Compound & Space group & Method & Result \\
\hline
monoclinic RaNbF6 & C2/m & r²SCAN & paramagnetic Curie temperature θ_p -0.25 K \\
tetragonal YCuPO & P4/nmm & r²SCAN & O 2p PDOS per atom integrated over occupied states 4.9; centroid of the occupied O 2p PDOS (E_F = 0) -3.91 eV \\
cubic MnCuAuGa & F-43m & r²SCAN & unscreened free-carrier plasma energy ħω_p 6.94 eV; lowest plasmon energy ħω_pl 13.53 eV; −ε_1/ε_2 at 633 nm 0.61; α_s (opaque sample) 36 %; visible light transmittance of a 10 nm film 38 %; average interband ε₂ between 800 and 2500 nm 18 \\
Rb2YPuS4 & P2/m & HSE & calculated band-gap energy 2.1 eV \\
rhombohedral BaLaIr & R-3m & r2SCAN+rVV10 & Bader partial charge averaged over Ba sites 0.81 e; Bader partial charge averaged over La sites 1.08 e; Bader partial charge averaged over Ir sites -1.89 e \\
orthorhombic MoCo2 & Cmcm & r²SCAN & volume per atom 12 A^3/atom \\
tetragonal Cr5As4 & I4/m & r²SCAN & relative change in magnetic moment per unit volumetric strain, (dM/M)/(dV/V) 0.86; bulk modulus −V(∂P/∂V) 60.5 GPa \\
hexagonal La2PdAl3 & P6_3/mmc & r²SCAN & lightness in the CIE L*a*b* color space 82; color coordinate a* -1; colour coordinate b* 2; CIELAB chroma C* 2 \\
orthorhombic Sr2Pt9Al16 & Immm & r²SCAN & unscreened free-carrier plasma energy ħω_p 4.24 eV; lowest principal unscreened plasma frequency 2.35 eV; lowest plasmon energy ħω_pl 16.80 eV; −ε_1/ε_2 at 633 nm 0.54; α_s (opaque sample) 39 %; visible light transmittance of a 10 nm film 39 % \\
monoclinic Na2Tl2CoF6 & C2/m & r2SCAN+U & Tl 6s PDOS per atom integrated over occupied states 1.7; barycentre of the filled part of the Tl 6s band referenced to the valence band edge E_v -3.66 eV; Tl 6p PDOS per atom integrated over occupied states 0.6; barycentre of the filled part of the Tl 6p band referenced to the valence band edge E_v -4.08 eV; Co 3d PDOS per atom integrated over occupied states 7.1; barycentre of the filled part of the Co 3d band referenced to the valence band edge E_v -2.24 eV \\
monoclinic RaAc2F8 & C2/m & r²SCAN & convex hull distance ΔE_hull 52 meV per atom; crystal binding energy relative to isolated atoms 5.80 eV per atom; density 7.10 g/cm3; formation energy E_f calculated with spin–orbit coupling (SOC) -4.383 eV per atom \\
monoclinic K3Ba2OsO6 & C2/m & HSE & calculated minimum vertical gap between the valence and conduction bands 2.76 eV \\